Calculated properties

Within DFT (LDA), ZrO2:La (Pca2₁, 6.25% cation-site substitution, 1.56% of O sites vacant for charge balance) ((111) film, in-plane biaxial strain -2%, a single quasi-random Zr30La2O63 configuration) (remark: not checked against measurements) is found to have a mean static permittivity (at fixed strain) of 27.8, a static permittivity normal to the film (at fixed strain) of 29.4, a mean optical permittivity of 5.44, a static permittivity along the long axis a (at fixed strain) of 22.5, a static permittivity along b (at fixed strain) of 26.7 and a static permittivity along the polar axis c (at fixed strain) of 34.1.
Within DFT (LDA), perovskite SrTiO3 with 1 La for Sr and 1 Al for Ti in 4 formula units (lowest arrangement found, (110) film at +2% biaxial strain, space group P1, pseudocubic axes a ≤ b, single domain at 0 K and fixed strain) (remark: the same calculation in r2SCAN+rVV10 missed its lab check; functionals disagree on how polar it is; for one orientation of the dopants; the cell is polar, so this may be a frozen ferroelectric's response; omits the quantum motion that keeps real SrTiO3 non-polar) is found to have a mean static permittivity of 142, a static permittivity normal to the film of 116, a static permittivity along a of 128, a static permittivity along b of 207 and a static permittivity along c of 90.1.
Within DFT (LDA), perovskite BaTiO3 with 1 Ba vacancy and 1 O vacancy in 8 formula units (lowest arrangement found, stress-free, space group Cm, pseudocubic axes a ≤ b ≤ c, single domain at 0 K and fixed strain) (remark: the same calculation in r2SCAN+rVV10 missed its lab check; the cell is polar, so this may be a frozen ferroelectric's response) is found to have a mean static permittivity of 108, a static permittivity along a of 146, a static permittivity along b of 146 and a static permittivity along c of 32.0.
tetragonal Hf0.5Zr0.5O2:Ge (P42/nmc, Ge at 6.25% of cations) (Hf15Zr15Ge2O64 SQS supercell, one configuration, matched to the polar phase's (111) plane at -3% biaxial strain, own lowest-energy orientation) was studied in r²SCAN+rVV10 (remark: this method missed its lab check; the tetragonal cell is distorted, and is tetragonal only on average), where its mean static permittivity (at fixed strain) equals 28.7, its static permittivity normal to the film (at fixed strain, with its fourfold axis at about 55° to the film's normal) equals 28.7, its lowest principal static permittivity (at fixed strain) equals 17.3, its middle principal static permittivity (at fixed strain) equals 33.7 and its highest principal static permittivity (at fixed strain) equals 35.2.
Within hybrid DFT (HSE06), polar orthorhombic (Pca2_1) Hf0.5Zr0.5O2, Y on 6.25% of cation sites, compensating O vacancies on 1.56% of O sites, uncompensated O vacancies on 3.12% of O sites (0 GPa, Hf15Zr15Y2O61 quasirandom supercell, single configuration) (remark: not checked against measurements) is found to have a mean static permittivity (at fixed strain) of 23.2, a mean optical permittivity of 4.83, a static permittivity along the long axis a (at fixed strain) of 19.8, a static permittivity along b (at fixed strain) of 24.2 and a static permittivity along the polar axis c (at fixed strain) of 25.6.
Within hybrid DFT (HSE06), yttrium- and scandium-doped Pca2_1 Hf0.5Zr0.5O2 with the two dopants on 6.25% and 6.25% of the cation sites respectively and 3.12% of the O sites vacant for charge compensation (0 GPa, Hf14Zr14Y2Sc2O62 quasirandom supercell, single configuration) (remark: the polar phase is strongly distorted) is found to have a mean static permittivity (at fixed strain) of 33.7, a static permittivity along the long axis a (at fixed strain) of 20.1, a static permittivity along b (at fixed strain) of 26.6 and a static permittivity along the polar axis c (at fixed strain) of 54.4.
Within r²SCAN+rVV10, ZrO2:Mg (Pca2₁, 6.25% cation-site substitution, 3.12% of O sites vacant for charge balance) ((001) film, in-plane biaxial strain +2%, a single quasi-random Zr30Mg2O62 configuration) (remark: not checked against measurements; linear only in small fields) is found to have a mean static permittivity (at fixed strain) of 30.2, a static permittivity normal to the film (at fixed strain) of 38.8, a static permittivity along the long axis a (at fixed strain) of 21.5, a static permittivity along b (at fixed strain) of 30.4 and a static permittivity along the polar axis c (at fixed strain) of 38.8.
Within r²SCAN+rVV10, HfO2:Er (Pca2₁, 6.25% cation-site substitution, 1.56% of O sites vacant for charge balance) ((001) film, in-plane biaxial strain -2%, a single quasi-random Hf30Er2O63 configuration) (remark: not checked against measurements) is found to have a mean static permittivity (at fixed strain) of 19.7, a static permittivity normal to the film (at fixed strain) of 21.3, a mean optical permittivity of 4.69, a static permittivity along the long axis a (at fixed strain) of 17.4, a static permittivity along b (at fixed strain) of 20.3 and a static permittivity along the polar axis c (at fixed strain) of 21.3.
Within DFT (LDA), tetragonal (P42/nmc) ZrO2 with uncompensated O vacancies on 1.56% of the O sites (lattice-matched to the (111) plane of the polar phase at 0% biaxial strain, in its own lowest-energy orientation, Zr32O63 supercell) (remark: the same calculation in r2SCAN+rVV10 missed its lab check) is found to have a mean static permittivity (at fixed strain) of 41.9, a static permittivity normal to the film (at fixed strain, with its fourfold axis at about 55° to the film's normal) of 41.3, a lowest principal static permittivity (at fixed strain) of 20.1, a middle principal static permittivity (at fixed strain) of 51.3 and a highest principal static permittivity (at fixed strain) of 54.2.
polar orthorhombic (Pca21) ZrO2 with Gd on 12.5% of the cation sites and compensating vacancies on 3.12% of the O sites ((001) film at 0% biaxial strain, one quasi-random Zr28Gd4O62 cell) was studied in DFT-PBEsol (remark: not checked against measurements; a more distorted form of the stress-free polar phase is lower), where its mean static permittivity (at fixed strain) equals 27.6, its static permittivity normal to the film (at fixed strain) equals 33.0, its mean optical permittivity equals 5.31, its static permittivity along the long axis a (at fixed strain) equals 22.0, its static permittivity along b (at fixed strain) equals 27.9 and its static permittivity along the polar axis c (at fixed strain) equals 33.0.
anatase-type TiO2 with Ti-site co-doping by 2 Sc and 1 W per 16 formula units (space group C2, lowest-energy configuration sampled, fully relaxed at zero pressure, a ≤ b in the parent anatase frame, single domain, strain held fixed, 0 K) was studied in DFT-PBEsol (remark: the same calculation in r2SCAN+rVV10 missed its lab check; a very soft mode makes the permittivity uncertain along one axis; functionals give different space groups), where its mean static permittivity equals 95.6, its static permittivity along a equals 130, its static permittivity along b equals 130 and its static permittivity along c equals 26.3.
Hf0.5Zr0.5O2:Ba (Pca2₁, 3.12% cation-site substitution, 1.56% of O sites vacant for charge balance) ((001) film, in-plane biaxial strain -2%, a single quasi-random Zr16Hf15BaO63 configuration) was studied in DFT (LDA) (remark: not checked against measurements), where its mean static permittivity (at fixed strain) equals 21.9, its static permittivity normal to the film (at fixed strain) equals 24.1, its mean optical permittivity equals 5.33, its static permittivity along the long axis a (at fixed strain) equals 19.2, its static permittivity along b (at fixed strain) equals 22.5 and its static permittivity along the polar axis c (at fixed strain) equals 24.1.
TiO2:Mg (rutile, 1 Mg_Ti + 1 V_O in 8 f.u.) (lowest-energy configuration found, (101) film epitaxially strained to MoO2, space group P1, ideal rutile axes, single domain at 0 K and constant strain) was studied in r²SCAN+rVV10 with PBEsol's Born charges and ε∞ (remark: this method missed its lab check; for one orientation of the dopants; the cell is polar, so this may be a frozen ferroelectric's response; undoped rutile TiO2 comes out much too soft), where its mean static permittivity equals 93.7, its static permittivity normal to the film equals 78.5, its static permittivity along a equals 83.3, its static permittivity along b equals 70.5 and its static permittivity along c equals 127.
TiO2 with a rutile-type crystal structure (monodomain I-4 phase in a (001) film, in-plane lattice taken 50% of the way from unstrained to that of WO2, ideal rutile axes a ≤ b, fixed cell at 0 K) was studied in DFT-PBEsol (remark: the same calculation in r2SCAN+rVV10 missed its lab check; undoped rutile TiO2 comes out much too soft), where its mean static permittivity equals 126, its static permittivity normal to the film equals 193, its static permittivity along a equals 92.4, its static permittivity along b equals 92.4 and its static permittivity along c equals 193.
Within r²SCAN+rVV10, tetragonal P42/nmc Hf0.5Zr0.5O2 (Hf16Zr16O64 SQS supercell, one configuration, matched to the polar phase's (001) plane at 0% biaxial strain, own lowest-energy orientation) (remark: this method missed its lab check) is found to have a mean static permittivity (at fixed strain) of 65.5, a static permittivity normal to the film (at fixed strain, with its fourfold axis in the film's plane) of 91.2, a lowest principal static permittivity (at fixed strain) of 17.3, a middle principal static permittivity (at fixed strain) of 87.5 and a highest principal static permittivity (at fixed strain) of 91.6.
Within r²SCAN+rVV10, tetragonal (P42/nmc) Hf0.5Zr0.5O2 with La on 6.25% of the cation sites, Al on 6.25% of the cation sites and compensating vacancies on 3.12% of the O sites (stress-free, one quasi-random Hf14Zr14La2Al2O62 cell) (remark: this method missed its lab check; the tetragonal cell is distorted, and is tetragonal only on average) is found to have a mean static permittivity (at fixed strain) of 29.5, a lowest principal static permittivity (at fixed strain) of 24.2, a middle principal static permittivity (at fixed strain) of 31.4 and a highest principal static permittivity (at fixed strain) of 32.9.